Simulation summary

r²SCAN with spin–orbit coupling gives hole carriers in KMgPO₄·H₂O [Pmn2₁, No. 31] (remark: The holes are so heavy that they may hop rather than move in bands, which the calculation assumes) a S (900 K, doping 1e+18 cm⁻³) of 940 uV/K, a S (900 K, doping 1e+19 cm⁻³) of 742 uV/K, a S (900 K, doping 1e+20 cm⁻³) of 543 uV/K and a S (900 K, doping 1e+21 cm⁻³) of 344 uV/K.
r²SCAN and r²SCAN+U gives CoAl₃O₆ [R3, No. 146] (remark: signs depend on the cell's orientation) a lattice contribution to the linear electro-optic coefficient r33 of 0.47 pm/V, a lattice contribution to the linear electro-optic coefficient r13 of 1.36 pm/V, a lattice contribution to the linear electro-optic coefficient r11 of -0.02 pm/V, a lattice contribution to the linear electro-optic coefficient r22 of -0.27 pm/V, a lattice contribution to the linear electro-optic coefficient r41 of 0.44 pm/V and a lattice contribution to the linear electro-optic coefficient r51 of 0.05 pm/V.
DFT (r2SCAN) gives Sr2Cu2TeSeF2 [P4mm] a wavenumber ν̃ of the most intense IR line of 281 cm⁻¹, a highest infrared intensity among the vibrational modes of 652 km/mol, a total IR intensity of 1853 km/mol and a highest infrared-active longitudinal optical mode frequency of 367 cm⁻¹.
DFT (r2SCAN) gives ordered Sr₀.₅Ca₁.₅Si [Pmc2₁, No. 26] (remark: signs depend on the cell's orientation) a piezoelectric tensor component e15 of 0.31 C/m2, a piezoelectric tensor component e24 of -0.14 C/m2, a piezoelectric tensor component e31 of 0.07 C/m2, a piezoelectric tensor component e32 of -0.26 C/m2 and a piezoelectric tensor component e33 of 0.27 C/m2.